DFT results

DFT (r2SCAN) run on K₆Si₂O₇ in P2₁/c, +1.6% axial strain in the [010] direction finished: conduction-band effective mass = 0.48 m₀